DFT results

* Ga1 La1 O9 Sr2 V2(100) slab in C2, #5: DFT-r2SCAN surface energy per unit area 1.07 J m⁻²
* Al4 O12 Si3(012) slab in Pnma, #62: DFT-r2SCAN surface energy per unit area 1.34 J m⁻²
* HfIrSn in P-62c, (11-22) surface: DFT-r2SCAN surface energy per unit area 1.48 J m⁻²
* Cu4 Se1 Te5(021) slab in Pmmn, #59: DFT-r2SCAN surface energy per unit area 0.28 J m⁻²
* O9 Sc1 V3(100) slab in C2/c, #15: r2SCAN+rVV10 surface energy per unit area 0.87 J m⁻²
* Ba1 Ge1 Hg1 Te4(110) slab in Ama2, #40: DFT-r2SCAN surface energy per unit area 0.25 J m⁻²
* Al1 H6 K2 Na1(110) slab in Fm-3m, #225: r2SCAN+rVV10 surface energy per unit area 0.60 J m⁻²
* Ir6 La4 O19(301) slab in I23, #197: DFT-r2SCAN (remark: may be polar) surface energy per unit area 1.48 J m⁻²
* O8 Pb1 Sn3(11-1) slab in P2, #3: r2SCAN+rVV10 surface energy per unit area 1.61 J m⁻²
* Cs1 I6 Ta1(31-5) slab in C2/c, #15: r2SCAN+rVV10 surface energy per unit area 0.19 J m⁻²
* SnGeO4 in P2/c, (021) surface: DFT-r2SCAN surface energy per unit area 1.39 J m⁻²
* O8 Sr3 V2(01-15) slab in R-3m, #166: DFT-r2SCAN surface energy per unit area 0.75 J m⁻²
* Li2 Pt1 Sb1(221) slab in F-43m, #216: DFT-r2SCAN surface energy per unit area 0.70 J m⁻²
* Ga4 In2 Li1(100) slab in Fmmm, #69: DFT-r2SCAN surface energy per unit area 0.59 J m⁻²
* Ge1 Si3 Sn4(110) slab in P-43m, #215: DFT-r2SCAN (remark: may be polar) surface energy per unit area 1.01 J m⁻²
* Be2 Ge1 O4(010) slab in Pc, #7: DFT-r2SCAN surface energy per unit area 0.93 J m⁻²
* ZnBeTe2 in Pna21, (110) surface: r2SCAN+rVV10 surface energy per unit area 0.47 J m⁻²
* Sc2AsTe in P63/mmc, (10-11) surface: r2SCAN+rVV10 surface energy per unit area 1.15 J m⁻²
* Al5RhTe3O18 in Cmm2, (130) surface: DFT-r2SCAN surface energy per unit area 1.70 J m⁻²
* Ni2 O3(10-14) slab in R-3, #148: r2SCAN+U surface energy per unit area 1.53 J m⁻²
* Mg1 N2 Ru1(001) slab in Pna21, #33: DFT-r2SCAN surface energy per unit area 1.24 J m⁻²
* W2ReC3 in P63/mmc, (20-21) surface: DFT-r2SCAN surface energy per unit area 3.55 J m⁻²
* B2 C2 Y1(001) slab in P4/mbm, #127: DFT-r2SCAN surface energy per unit area 1.77 J m⁻²
* Sb12SiO20 in I23, (211) surface: DFT-r2SCAN surface energy per unit area 0.32 J m⁻²
* B1 F7 S1(310) slab in I-4, #82: r2SCAN+rVV10 (remark: perhaps lowered by a distortion) surface energy per unit area 0.06 J m⁻²
* Fe8Co3Cu in P4/mmm, (113) surface: DFT-r2SCAN surface energy per unit area 2.47 J m⁻²
* Cs2BaIr in Cmcm, (023) surface: r2SCAN+rVV10 surface energy per unit area 0.21 J m⁻²
* S3 Si2 Te1(100) slab in P21/c, #14: r2SCAN+rVV10 surface energy per unit area 0.10 J m⁻²
* Bi8 F6 Ti1(10-1) slab in P1, #1: DFT-r2SCAN surface energy per unit area 0.12 J m⁻²
* Ag2 As4 Hg1 Se12 Tl2 Zn3(101) slab in P1, #1: DFT-r2SCAN surface energy per unit area 0.23 J m⁻²
* C8 Mg1 Si8(0001) slab in R-3m, #166: DFT-r2SCAN surface energy per unit area 2.02 J m⁻²
* Cu2 Hf1 Zr1(110) slab in P4mm, #99: DFT-r2SCAN surface energy per unit area 1.80 J m⁻²